Simulation summary

harmonic transition-state theory on optB88-vdW//rev-vdW-DF2 gives SiHOCH(CH3)2* → CH3CH(CH3)O* + SiH* on the Si-terminated C49-TiSi2(021) surface (a < c < b) (remark: the same calculation in rev-vdW-DF2 missed its lab check on barriers; the surface itself rearranges) a log10 of the forward rate constant in s⁻¹ at 200 °C of 10.9, a log10 of the forward rate constant in s⁻¹ at 300 °C of 11.4 and a log10 of the forward rate constant in s⁻¹ at 400 °C of 11.7. DFT-LDA gives wurtzite ZnO with 33.3% Mg on the cation sublattice ((0001) thin film under +3% biaxial strain, one quasirandom Zn32Mg16O48 supercell, monodomain state) (remark: the same calculation in r2SCAN+rVV10 missed its lab check) an effective thin-film piezoelectric coefficient d33,f (substrate-clamped, along the surface normal) of 17.73 pm/V. PBEsol ΔSCF on r2SCAN+rVV10 geometries predicts that an O atom (in C6H15O3Si; bonded to C and Si, and to Zn of the surface) of reacted Si(OEt)4 (split into C6H15O3Si (on O and Zn) and C2H5O (on Zn)) on bare a-InGaZnO4 (θ = 0.86 nm⁻²) (remark: its lab check passed, but had no case like this; one small patch, and a learned potential made the glass; other products may be lower) has an O 1s binding energy (referenced to the vacuum level of the adsorbate-free surface, calibrated to one measured line) of 538.49 eV and an O 1s relative binding energy (substrate line set to zero) of 2.41 eV. CCSD(T) with measured sublimation enthalpies predicts that the reaction Ru(C6H6)(chd)(g) + 1/2 O2(g) → Ru(s) + 2 C6H6(g) + H2O(g) (chd: 1,3-cyclohexadiene) has an enthalpy change of the reaction at 298 K of -3.37 eV.